Computed values

When BaMgBe2(BO3)2F2 in P-3c1 is calculated with r²SCAN, the band gap Eg neglecting spin-orbit coupling (r2SCAN) is 7.18 eV. We ran r²SCAN on C8H7NO2 in P21 and found that its band gap Eg neglecting spin-orbit coupling (r2SCAN) is 2.81 eV. We ran r²SCAN on Cu4SnP10 in R3m and found that its band gap Eg neglecting spin-orbit coupling (r2SCAN) is 0.59 eV. We ran r²SCAN on BaNbVO6 in P3 and found that its band gap Eg neglecting spin-orbit coupling (r2SCAN) is 3.04 eV. When suredaite (PbSnS3) is calculated with r²SCAN, the band gap Eg neglecting spin-orbit coupling (r2SCAN) is 1.22 eV. In experiments on PbSnS3 (Pnma), the band gap is 1.05 eV (orthorhombic). We ran r²SCAN on CsS2AtO8 in C2/m and found that its band gap Eg neglecting spin-orbit coupling (r2SCAN) is 3.03 eV. We ran r²SCAN on Rb3Au3As2 in R-3m and found that its band gap Eg neglecting spin-orbit coupling (r2SCAN) is 1.42 eV. We ran r²SCAN on Rb2Pd3ZrS6 in Fmmm and found that its band gap Eg neglecting spin-orbit coupling (r2SCAN) is 1.42 eV. When Zn2SiF8 in C2/m is calculated with r²SCAN, the band gap Eg neglecting spin-orbit coupling (r2SCAN) is 5.48 eV. We ran r²SCAN on C7H4OCl2 in P21 and found that its band gap Eg neglecting spin-orbit coupling (r2SCAN) is 2.80 eV. We ran r²SCAN on Cs3NaW2O8 in P-3m1 and found that its band gap Eg neglecting spin-orbit coupling (r2SCAN) is 5.71 eV. When La3ScO6 in R-3 is calculated with r²SCAN, the band gap Eg neglecting spin-orbit coupling (r2SCAN) is 4.52 eV.